First-principles data

| Crystal | Symmetry | Theory | Worst-axis ρ0λ [×10⁻¹⁶ Ω m²] |
|---|---|---|---|
| PdAgSn2 | P-3m1 | r2SCAN | 14.9 |
| Ba3Ni2Ga9 | Immm | r2SCAN | 34.7 |